DFT results

* Sc5In4Tl (P4/mmm): DFT-PBEsol volume 22 Å³ per atom
* Pd5Ge (C2/m): DFT-r2SCAN calculated band gap 0.0 eV
* C3H3BrO2 (Cmc21): HSE06+BSE E_b (lowest direct exciton) 2.299 eV, energy of the lowest optically active exciton 3.228 eV, optical absorption threshold at 10 per micron 3.091 eV
* KNaZnCdSbP (P3m1): DFT (LDA) (remark: doubtful: the gap is so narrow that the bands may be inverted) average electron effective mass 0.06 m0
* Ta8AlP3 (P422): DFT-r2SCAN ρ 13.73 g/cm^3, mean nearest-neighbour (NN) spacing 2.562 Å, a 6.081 Å, lattice parameter c 5.127 Å, mean Al-site bond distance (CN = 10) 2.638 Å
* Pb3Ge5Se2Te6 (Cm), +1% uniaxial strain along [100], other dimensions held: DFT-PBEsol calculated minimum direct energy gap 0.283 eV
* Cu2SnCdO4 (Pmm2): DFT-PBEsol (remark: doubtful) formation energy from the elements -0.7 eV per atom
* InCoSc3 (P63/mmc): DFT-PBEsol formation energy from the elements -0.3 eV per atom